Computed values

compound & space group & system & functional & mean lattice thermal conductivity in grains of 50 nm at 300 K by the Boltzmann equation in a learned potential [W/(m K)] \\
\hline
LiSrAs & P$\bar{6}$m2 & temperature: 300, grain: 50 & Boltzmann equation in PET-MAD, on a structure that the potential relaxed and DFT didn't & 2.83 \\